First-principles data

Task: estimate the LDA result for TaNb5C6 in R32 (-1.5% biaxial strain in the (0001) plane, other dimensions held).
Answer: electronic density of states near the Fermi level (within about 0.4 eV) 0.416 states/eV per atom

Task: estimate the HSE06 result for Ba₂O₃Zn in Immm, no. 71 (ε_[100] = +2%, uniaxial).
Answer: effective mass of electrons 0.62 mₑ

Q: What does r2SCAN give for Cu₂GeHgSe₂Te₂ in C2, no. 5?
A: The mean atomic volume is 25.9 Å³ per atom.

Task: estimate the optB88-vdW result for AlO₆V₂ in C2/m, no. 12.
Answer: electronic density of states near the Fermi level (within about 0.2 eV) 0.384 states/eV per atom, spin polarization near the Fermi level 86.71 % and highest spin moment of any atom 0.487 μB